Simulation summary

Compound; Space group; Method; Result
Er2MgSe4; Fd-3m; r2SCAN+rVV10; "Pugh's ratio B/G 2.79; longitudinal wave velocity 3.89 km s⁻¹; transverse sound velocity 1.92 km s⁻¹; average acoustic velocity 2.15 km s⁻¹; θD 213 K; κ_min 0.48 W/m-K"
MnPRh; Pnma; r²SCAN; "average QTAIM atomic volume of Mn 10.5 Å^3; average QTAIM atomic volume of Rh 15.2 Å^3; average QTAIM atomic volume of P 14.4 Å^3"
Ce3InNiPt2Sn2; Amm2; r²SCAN; "n(Sn 5s) per atom summed over filled states 1.3; band center ε_5s − EF of occupied Sn states -7.60 eV; n(Sn 5p) per atom summed over filled states 2.7; band center ε_5p − EF of occupied Sn states -2.78 eV"
GaIn2Se4Tl; I222; r2SCAN+rVV10; energy offset between the first and second valence bands 1.23 eV